Computed values

PBE+U predicts that Co6 Gd12 Sn1 [#204] has a V/N of 25.0 Å^3/atom.
DFT (r2SCAN) gives Cd2 Mg2 Ni1 Zn1 [#22] (-1% uniaxial strain along [100]) a V/N of 17.7 Å^3/atom.